[HSE06 on r2SCAN geometries] a-Ga-Zn-O (cation ratio Ga:Zn = 1:1), Ga atom (bonded to 4 O; 3.94 Å from the defect) at interstitial H (charge -1; as H on metal; nearest metals Zn at 1.7 Å, Zn at 1.9 Å, Ga at 2.4 Å, Ga at 3.2 Å and Zn at 3.3 Å) (remark: such values missed their lab check; a learned potential made the glass; usually not the lowest form at this charge): C_Q(⁷¹Ga) = -21.2 MHz
[HSE06 ΔSCF on r2SCAN+rVV10 geometries] gaseous tris(dimethylamido)(isopropyl)tin (Sn(iPr)(NMe2)3), Sn atom (bonded to 3 N and C), gas phase, single molecule: core-level Sn 3d5/2 binding-energy shift (relative to Sn bonded to 4 C in gaseous SnMe4) = 0.06 eV
[B3LYP-D4/C-PCM] Si(NH2)2(OH)-OSiH3 dissolved in water, reactant state, dash marks the bond to be attacked: silicon–oxygen separation along the bond to the leaving group = 1.643 Å
[r2SCAN-D4//ωB97X-D3(BJ)] the gas-phase dissociative ionization e⁻ + SbFCl2 → SbFCl⁺ + Cl + 2 e⁻ (remark: not checked against measurements): reaction threshold energy from thermochemistry at 0 K = 12.01 eV
[DLPNO-CCSD(T)/CBS//B3LYP-D4 plus ωB97M-V/SMD solvation with no outer waters] aqueous ligand exchange reaction [SiF5(OH)]²⁻ + HF → [SiF6]²⁻ + H2O (remark: not checked against measurements, and ωB97M-V/SMD's mean absolute error on binding constants is 8.1 log units): log_10 K (25 °C) = 11.4
[ωB97M-V//ωB97X-D3(BJ)] gas-phase dissociative ionization e⁻ + MoO2(acac) → MoO2 + acac⁺ (rearranged) + 2 e⁻, acac: acetylacetonato (remark: not checked against measurements): reaction threshold energy from thermochemistry at 0 K = 13.51 eV
[PBE0-D3(BJ)] gaseous AlEt2: coordination bond length Al-C, central atom to ligand = 1.980 Å, q(Al) of the central atom, IAO = 0.71 e, q_Bader(Al), central atom = 1.47 e
[rev-vdW-DF2 + harmonic transition-state theory] outward diffusion of O at the Si-terminated TaSi2(10-12) surface, 1.0 O atoms/nm², from its most stable site 2.15 to 4.3 Å deep to that up to 2.15 Å deep (remark: not checked against measurements): log₁₀(k/s⁻¹) at 200 °C = 12.1, log₁₀(k/s⁻¹) at 300 °C = 12.2, log₁₀(k/s⁻¹) at 400 °C = 12.3
[r2SCAN + a Boltzmann size-effect model] L12 LuGa3, (110) single crystal, in-plane transport perpendicular to [001], fully diffuse surface scattering (p = 0) (remark: not checked against measurements; its bulk resistivity comes from a calculation that missed its lab check): resistivity at 295 K for a film thickness of 5 nm = 20.6 μΩ-cm, resistivity at 295 K for a film thickness of 10 nm = 16.6 μΩ-cm, resistivity at 295 K for a film thickness of 20 nm = 14.5 μΩ-cm
[PBE0-D3(BJ)//ωB97X-D3(BJ)] dissociative (e,2e) reaction of gas-phase ScI2 leading to neutral ScI and the I⁺ ion (remark: not checked against measurements; includes a large, rough spin-orbit shift; a ground state's spin is unsure): reaction threshold energy from thermochemistry at 0 K = 13.98 eV
[transition-state theory on optB88-vdW//r2SCAN+rVV10] bare Mo(110) surface, reaction C6H6 → C6H5* + H* (by C-H scission), in-plane cell area 1.12 nm², pressure of the gas 10 Pa (remark: r2SCAN+rVV10 missed its lab check on sticking probabilities): Ea(from adsorbed state, 250 °C) in the Arrhenius rate law = 0.76 eV, lg(k/s⁻¹) for the reaction starting from the adsorbed state, 250 °C = 6.1, common logarithm of the rate coefficient for the reverse process (per second) at 250 °C = 5.4, log10 of the reactive uptake coefficient at 250 °C = 0.0
[PBEsol] single Mo adatom on monolayer MoS2 under 3% of biaxial tension (remark: the same calculation in r2SCAN+rVV10 missed its lab check on metal adatoms): energy of adsorption from the free atom (negative for stable adsorption) = -3.546 eV
[RPBE//rev-vdW-DF2] decomposition of adsorbed RhH(PF3)4 to adsorbed RhH(PF3)3 and adsorbed PF3 on Al/Rh-terminated RhAl(110) (remark: this method puts whole depositions too far uphill): reaction energy for separately adsorbed reactants and products = -2.13 eV
[RPA+rSE@PBEsol//r2SCAN+rVV10] H2S + bare siloxane-terminated α-quartz SiO2(0001) system, coverage 0.70 × 10¹⁴ cm⁻², molecular state (remark: not checked against measurements): electronic adsorption energy ΔE_ads, exothermic negative = -0.17 eV
[RPBE-D3//r2SCAN+rVV10] CH4 adsorbed on a free monolayer of WS2, coverage 0.72 per nm², intact (remark: not checked against measurements): electronic adsorption energy ΔE_ads, exothermic negative = -0.15 eV
[r2SCAN] a-In-Ga-O (cation ratio In:Ga = 1:1), In atom (bonded to 5 O; 2.57 Å from the defect) at an O vacancy (charge 0; the missing O was bonded to 3 In; nearest metals In at 1.7 Å, In at 1.9 Å, In at 2.6 Å, Ga at 3.4 Å and Ga at 3.5 Å) (remark: not checked against measurements; a learned potential made the glass; with the core hole its sign may differ): initial-state chemical shift of the In 1s binding energy from its mean in the defect-free film = -0.03 eV, defect-induced initial-state shift in the In 1s binding energy of the same atom = 0.33 eV